Computed values

Within r²SCAN, MgHfN2 (I41/amd) is found to have a Mg phonon band center of 303 cm^-1, a Hf phonon band center of 153 cm^-1 and a N phonon band center of 505 cm^-1.
Within r²SCAN, K3Tb(PO4)2 (P21/m) is found to have a K phonon band center of 142 cm^-1, a Tb phonon band center of 132 cm^-1, a P phonon band center of 644 cm^-1 and an O phonon band center of 481 cm^-1.
Within r²SCAN, La2Pt2O5 (P42/m) is found to have a La phonon band center of 135 cm^-1, a Pt phonon band center of 152 cm^-1 and an O phonon band center of 434 cm^-1.
Within r²SCAN, NaYO2 (C2/c) is found to have a Na phonon band center of 201 cm^-1, an Y phonon band center of 198 cm^-1 and an O phonon band center of 374 cm^-1.
Within r²SCAN, Sr2PdScO6 (P21/c) is found to have a Sr phonon band center of 119 cm^-1, a Pd phonon band center of 273 cm^-1, a Sc phonon band center of 261 cm^-1 and an O phonon band center of 383 cm^-1.
6H-perovskite Ba3FeIr2O9 was studied in r2SCAN+U, where its phonon band center equals 289 cm^-1, its Debye temp. (from avg. phonon frequency) equals 554 K, its largest phonon band gap equals 84 cm^-1, its zero-point energy equals 53.7 meV per atom and its specific heat at constant volume at 298 K equals 0.311 J/(g K).
Ba2GeSe2S2 (P21/m) was studied in r2SCAN+rVV10, where its Ba phonon band center equals 82 cm^-1, its Ge phonon band center equals 212 cm^-1, its Se phonon band center equals 118 cm^-1 and its S phonon band center equals 233 cm^-1.
Within r²SCAN, TlYbS2 (R-3m) is found to have a Tl phonon band center of 43 cm^-1, an Yb phonon band center of 99 cm^-1 and a S phonon band center of 202 cm^-1.
Within r²SCAN, ZrB12 (Fm-3m) is found to have a Zr phonon band center of 134 cm^-1 and a B phonon band center of 681 cm^-1.
Within r²SCAN, langasite-type Ca3Al3TaSi2O14 is found to have a Ca phonon band center of 193 cm^-1, an Al phonon band center of 461 cm^-1, a Ta phonon band center of 178 cm^-1, a Si phonon band center of 593 cm^-1 and an O phonon band center of 490 cm^-1.
Sr2Cu3O4Br2 (I4/mmm) was studied in r²SCAN, where its phonon band center equals 238 cm^-1, its Debye temp. (from avg. phonon frequency) equals 456 K, its largest phonon band gap equals 0 cm^-1, its zero-point energy equals 44.2 meV per atom and its specific heat at constant volume at 298 K equals 0.404 J/(g K).
MgInGaS4 (I-4) was studied in r²SCAN, where its Mg phonon band center equals 255 cm^-1, its In phonon band center equals 126 cm^-1, its Ga phonon band center equals 181 cm^-1 and its S phonon band center equals 250 cm^-1.
Within r2SCAN+U, ZnCo3F8 (C222) is found to have a Zn phonon band center of 191 cm^-1, a Co phonon band center of 212 cm^-1 and a F phonon band center of 294 cm^-1.
Within r2SCAN+rVV10, AlAsS3 (C2/m) is found to have an Al phonon band center of 312 cm^-1, an As phonon band center of 160 cm^-1 and a S phonon band center of 248 cm^-1.
Ga2SeS2 (I41md) was studied in r2SCAN+rVV10, where its Ga phonon band center equals 182 cm^-1, its Se phonon band center equals 131 cm^-1 and its S phonon band center equals 276 cm^-1.
Ca2Ti2SnO8 (C2/m) was studied in r²SCAN, where its Ca phonon band center equals 225 cm^-1, its Ti phonon band center equals 303 cm^-1, its Sn phonon band center equals 208 cm^-1 and its O phonon band center equals 437 cm^-1.
ZrFeP (Pnma) was studied in r²SCAN, where its Zr phonon band center equals 185 cm^-1, its Fe phonon band center equals 188 cm^-1 and its P phonon band center equals 315 cm^-1.
Within r²SCAN, Na2S5 (Pnma) is found to have a Na phonon band center of 142 cm^-1 and a S phonon band center of 221 cm^-1.
Ba2UO2(PO4)2 (P-1) was studied in r²SCAN, where its Ba phonon band center equals 92 cm^-1, its U phonon band center equals 146 cm^-1, its P phonon band center equals 632 cm^-1 and its O phonon band center equals 468 cm^-1.
CCTO (CaCu3Ti4O12) was studied in r²SCAN, where its Ca phonon band center equals 188 cm^-1, its Cu phonon band center equals 207 cm^-1, its Ti phonon band center equals 280 cm^-1 and its O phonon band center equals 432 cm^-1.
Y2CuAuO4 (P-6m2) was studied in r²SCAN, where its Y phonon band center equals 177 cm^-1, its Cu phonon band center equals 160 cm^-1, its Au phonon band center equals 86 cm^-1 and its O phonon band center equals 434 cm^-1.
Within r²SCAN, antifluorite Mg2Pb is found to have a Mg phonon band center of 189 cm^-1 and a Pb phonon band center of 75 cm^-1.
CaF2 (Fm-3m) was studied in r²SCAN, where its Ca phonon band center equals 230 cm^-1 and its F phonon band center equals 273 cm^-1.
MoSI (F-43m) was studied in r²SCAN, where its Mo phonon band center equals 229 cm^-1, its S phonon band center equals 314 cm^-1 and its I phonon band center equals 107 cm^-1.
Nd2Cu(SO4)2(TeO3)2 (P-1) was studied in r²SCAN, where its Nd phonon band center equals 138 cm^-1, its Cu phonon band center equals 205 cm^-1, its Te phonon band center equals 183 cm^-1, its S phonon band center equals 680 cm^-1 and its O phonon band center equals 471 cm^-1.
ordered Sn0.25Ge0.25Si0.5 (I-42d) was studied in r²SCAN, where its Sn phonon band center equals 132 cm^-1, its Ge phonon band center equals 183 cm^-1 and its Si phonon band center equals 321 cm^-1.
ZnCoSi2O6 (C2/c) was studied in r2SCAN+U, where its Zn phonon band center equals 189 cm^-1, its Co phonon band center equals 202 cm^-1, its Si phonon band center equals 589 cm^-1 and its O phonon band center equals 513 cm^-1.
BaAg2GeS4 (I222) was studied in r²SCAN, where its Ag phonon band center equals 71 cm^-1, its Ba phonon band center equals 78 cm^-1, its Ge phonon band center equals 209 cm^-1 and its S phonon band center equals 232 cm^-1.
Ba5Ir2O10 (C2221) was studied in r²SCAN, where its phonon band center equals 261 cm^-1, its Debye temp. (from avg. phonon frequency) equals 501 K, its largest phonon band gap equals 33 cm^-1, its zero-point energy equals 48.6 meV per atom and its specific heat at constant volume at 298 K equals 0.291 J/(g K).
LaAuOTe (Cmme) was studied in r²SCAN, where its La phonon band center equals 126 cm^-1, its Au phonon band center equals 66 cm^-1, its O phonon band center equals 338 cm^-1 and its Te phonon band center equals 107 cm^-1.
BiO(NO3) (Pcca) was studied in r2SCAN+rVV10, where its Bi phonon band center equals 100 cm^-1, its N phonon band center equals 916 cm^-1 and its O phonon band center equals 440 cm^-1.
In2Se3 (R-3c) was studied in r2SCAN+rVV10, where its phonon band center equals 127 cm^-1, its Debye temp. (from avg. phonon frequency) equals 244 K, its largest phonon band gap equals 0 cm^-1, its zero-point energy equals 23.7 meV per atom and its specific heat at constant volume at 298 K equals 0.258 J/(g K).